Task: estimate the DFT (PBEsol) result for 8H-carborundum (P63mc, no. 186) (-1% biaxial strain in the (0001) plane).
Answer: strain energy per atom 3.989 meV/atom and mean in-plane stress σ_∥ (positive = tensile) -6.205 GPa

Q: What does PET-OMAD-S (machine-learned potential) give for LaCu2Si2 (I4/mmm, no. 139) (+1.5% uniaxial strain along [110])?
A: The strain energy per atom is 1.537 meV/atom and the uniaxial tensile stress (negative in compression) is 1.986 GPa.

Task: estimate the MACE-MPA-0 (machine-learned potential) result for cubic caesium lead fluoride (Pm-3m, no. 221) (+1% uniaxial strain along [111], other dimensions held).
Answer: strain energy per atom 0.384 meV/atom and uniaxial tensile stress (negative in compression) 0.519 GPa

Task: estimate the DFT (PBE) result for willemite-II trisilicon tetranitride (+3% biaxial strain in the (001) plane).
Answer: strain energy per atom 19.94 meV/atom and mean in-plane stress σ_∥ (positive = tensile) 11.05 GPa